Simulation summary

crystal, system, theory, remark, result
gaseous Sc(MeCp), name: (methylcyclopentadienyl)scandium, ωB97X-D3(BJ), -, net Hirshfeld charge on the Sc atom 0.15 e; Hirshfeld partial charge of the methylcyclopentadienyl (MeCp) ligand -0.15 e; Hirshfeld spin on Sc 1.82; Hirshfeld spin population of the methylcyclopentadienyl group 0.18
gaseous ScBr, name: scandium monobromide, ωB97X-D3(BJ), a ground state's spin is unsure, net Hirshfeld charge on the Sc atom 0.30 e; net Hirshfeld charge on the Br atom -0.30 e; Hirshfeld spin on Sc 1.97; Hirshfeld spin on Br 0.03
gaseous ScMe3⁻, "doublet, anion of: trimethylscandium", ωB97X-D3(BJ), -, net Hirshfeld charge on the Sc atom 0.15 e; sum of Hirshfeld atomic charges within each CH3 ligand -0.39 e; Hirshfeld spin on Sc 0.90; Hirshfeld fragment spin population per methyl ligand 0.04